Calculated properties

At the HSE06+D3(BJ) level, ordered Hf0.5Zr1.5SnS2Se4 in Cm (remark: doubtful: it includes the strain energy of another functional's geometry) shows a ΔH_mix relative to Hf2SnS2Se4 (P3m1) and Zr2SnS2Se4 (P3m1) of 1.085 meV per atom.